[r2SCAN] wurtzite InN (P63mc): cohesive energy E_coh = 3.69 eV/atom [lab value: cohesive energy 175 kcal/mol (wurtzite)]
[r2SCAN] H3PO4 (P21/c): cohesive energy E_coh = 4.31 eV/atom [lab value: cohesive energy 3243.3 kJ/mol, or 4.2018 eV per atom (enthalpy of atomisation at 298.15 K)]